At the PBEsol level, the band of the Si-H stretch of SiH bonded to three Si (one mode per cell) at the reacting site after the step PH3(g) → PH2* + H* (at two neighbouring top atoms (bare Si and bare Si)) on otherwise H-covered Si(111) (1.2 nm² cell) (remark: not checked against measurements; the product may have lower forms; rough, from few k-points) shows an infrared intensity (per cell, summed over both in-plane directions) of 0.2 km/mol.